Computed values

BaBiSbO4 in C2/m, monoclinic was studied in PBEsol+D3 (remark: doubtful: it includes the strain energy of another functional's geometry), where its formation enthalpy equals -1.82 eV per atom.
the BaPtIn3 (100) surface in P4/nmm, tetragonal (7.2 Å film) was studied in GGA-PBEsol, where its E_vac − EF equals 3.73 eV.
Ni5SnSe2 in I4/mmm, tetragonal was studied in rVV10, where its density of states within about 0.2 eV of the Fermi energy equals 0.653 states/eV per atom.
Within MACE-MPA-0 (machine-learned potential), ZrHgS2 in C2/c, monoclinic (remark: doubtful) is found to have a GH of 15.19 GPa, a Hill-averaged Young's modulus of 38.65 GPa, a VRH Poisson's ratio of 0.272, a speed of sound (longitudinal, polycrystalline) of 2.997 km s⁻¹, a polycrystalline shear wave velocity of 1.676 km s⁻¹ and a Debye temperature (elastic) of 184.4 K.
the Mn2FeCo (11-20) surface in R3m, rhombohedral (7.3 Å film) was studied in GGA-PBEsol (remark: doubtful), where its largest single-site spin moment (m_max) equals 3.366 μB.
A Gd_La center in pyrochlore-type La2Zr2O7 (1 in 8) was studied in GGA-PBEsol, where its unit cell dimension a equals 10.71 Å, its ⟨d⟩ from the doped site to its 8 NNs equals 2.485 Å and its relative change in volume per atom equals -0.780 %.
the La2Cu3Si (10-10) surface in P63/mmc, hexagonal (9.5 Å film) was studied in HSE, where its E_vac − EF equals 2.45 eV.
A neutral V_Rb center in Rb2LiTiCl6 in P-3m1, trigonal (30-atom cell) was studied in BEEF-vdW, where its net μ_spin per cell equals 2.001 μB and its largest single-site spin moment (m_max) equals 0.601 μB.
A neutral Te vacancy in 1T-HfTe2 in P-3m1 (27-atom cell) was studied in r2SCAN+D3(BJ), where its average outward relaxation of the first-neighbor shell around the defect equals 0.343 Å and its maximum change in position of a host atom equals 0.349 Å.
Within GGA-PBEsol, a Zn_Ga center in SrIn6Ga2 in P4/mmm, tetragonal (1 in 8) is found to have a density of states within about 0.4 eV of the Fermi energy of 0.433 states/eV per atom.
Ag5Cu3 in R-3m was studied in r²SCAN, where its calculated band gap Eg equals 0.00 eV.
A Nb_Mo center (site 1 of 3) in ordered MoS0.5Te1.5 in P-6m2, hexagonal (1 in 12) was studied in HSE, where its calculated energy gap between occupied and unoccupied states equals 0.000 eV.
An Al_Si center in ordered MgSn0.5Si0.5N2 in I-4, tetragonal (under -1.5% of biaxial strain in the (001) plane, 1 in 4) was studied in r2SCAN+D3(BJ)-ATM (remark: doubtful: it includes the strain energy of another functional's geometry), where its energy of substitution equals 2.34 eV.
O substituting for F in a sheet of CuF3 (1 in 24) was studied in r²SCAN, where its net μ_spin per cell equals 17 μB and its largest single-site spin moment (m_max) equals 1.321 μB.
The (10-10) surface of MgCuP in P63mc (6.8 Å film) was studied in r²SCAN, where its IP equals 4.52 eV.
HfTiIrAl8 in I4/mmm was studied in PBEsol+D3(BJ)-ATM, where its formation enthalpy equals -0.47 eV per atom.
ordered GdPd2Si1.5Ge0.5 in Amm2, orthorhombic was studied in HSE, where its atomic volume equals 17.5 Å^3/atom.
Ni2AgAl3 in P4/mmm, tetragonal was studied in HISS, where its calculated band gap Eg equals 0.00 eV.
Within vdW-DF-C09, the Mg3La3IrPd2 (10-10) surface in P-62m, hexagonal (13.0 Å film) (remark: doubtful: it includes the strain energy of another functional's geometry) is found to have a surface energy of 1.33 J m⁻².
Within RS-DDH, Cu substituting for Cr in InCrBF6 in P1 (1 in 4) (remark: doubtful) is found to have a calculated maximum bandgap in the neighbourhood of the Fermi energy of 2.639 eV.
HfZrNbS6 in P312, trigonal was studied in r²SCAN (remark: doubtful: it includes the strain energy of another functional's geometry), where its formation enthalpy equals -1.56 eV per atom.
Within PET-MAD-S 1.6 (machine-learned potential), Sr2Cu3Al6 in P-62m, hexagonal is found to have an elastic modulus C44 of 42.48 GPa, a VRH Poisson's ratio of 0.243, a speed of sound (longitudinal, polycrystalline) of 5.262 km s⁻¹, a polycrystalline shear wave velocity of 3.064 km s⁻¹ and a Debye temperature (elastic) of 373.3 K.
Within r2SCAN+D3(BJ), OsOBrCl in C2/c, monoclinic is found to have a crystallographic density Dx of 6.693 g/cm³, an average nearest-neighbor distance ⟨dNN⟩ of 2.159 Å, a unit cell dimension a of 5.206 Å, a b-axis length of 11.72 Å, a length of lattice vector c of 5.230 Å and an interaxial angle β in the conventional cell of 90.50 deg.
HfSn2GeO8 in P-4m2, tetragonal was studied in r²SCAN, where its unit cell dimension a equals 3.910 Å and its length of lattice vector c equals 10.16 Å.